Computed values

| Formula | System | Theory | Remark | e²Qq/h (¹⁴N) [MHz] | Integrated spin magnetization in the atom's Voronoi volume [electrons] |
|---|---|---|---|---|---|
| AlN | beryllium-carbon pair (Be_{Al}–C_{N}), charge +1, spin 1/2, about Cs symmetry, nucleus: N with 4 Al at 1.85 to 1.91 Å, 3.16 Å from the atom with the most spin, mean of 2 alike | r2SCAN on HSE06 geometries | this charge is never the stable one | -0.38 | 0.039 |